First-principles data

crystal	space group	case	theory	remark	computed band gap [eV]	expt.
Sr₂Cu₂AlGaN₂	No. 99	SL with (m, n) = (1, 1)	TPSS	-	0.00	-
Ca₄AgAuN₂	No. 12	SL with (m, n) = (2, 2)	HSE06	-	0.00	-
CoNi₂InSb	No. 187	-	PBEsol+DMFT	-	0.00	-
Te₂Se	-	2D slab, 2L, parallel, top-layer Te over bottom-layer Se	HSE12s	-	0.56	-
YbNiPtAs₂	No. 123	SL with (m, n) = (2, 2)	MS-B86bl	4f levels left out	0.00	-
MnNiSe₂	No. 115	-	LDA	-	0.00	-
SrCaGe₂N₂	No. 99	SL with (m, n) = (1, 1)	optB88-vdW	-	0.00	-
Ga₂AlInPAs₃	No. 25	SL with (m, n) = (2, 2)	PBEsol	-	0.43	-
CrSCl	-	sheet, two layers, parallel, Cl over Cl	TM	-	1.11	-
Ti₃Ni	No. 223	-	v2-sregTM	-	0.00	-
W₂HfVS₈	No. 25	SL with (m, n) = (1, 1)	TASK	-	0.00	-
MoWB2O8	P-4	1 + 1 superlattice	OFR2	doubtful: the cell isn't fully relaxed	0.00	-
AlGaTe₃	No. 44	SL with (m, n) = (1, 1)	vdW-DF2	-	0.94	-
LaYRh₂In₄	No. 12	SL with (m, n) = (2, 2)	r2SCAN	-	0.00	-
CoIrAl2	P4/mmm	4 + 4 superlattice	HSE06	-	0.00	-
CoPd₃	No. 139	-	HISS	-	0.00	-
GaP	No. 136	-	SCAN0	-	2.65	GaP (phase not stated): band gap = 2.25 eV (298 K, from conductivity slope or optical absorption edge, not stated which)
HfSnTe4	P3m1	1 + 1 superlattice	HSE06	-	0.00	-
Ir₄CoPtNi₂	No. 115	SL with (m, n) = (1, 1)	HSE12s+SOC	-	0.00	-
In₂AlGaN₂As₂	No. 6	SL with (m, n) = (1, 1)	r2SCAN	-	0.00	-
CaMgCu₂	No. 123	-	HSE06	-	0.00	-
FeRuAlP	No. 25	SL with (m, n) = (1, 1)	PBEsol	-	0.00	-
RhAuCd4	P4/mmm	-	LDA	-	0.00	-
SbInO3	R3c	-	PBEsol	-	3.01	-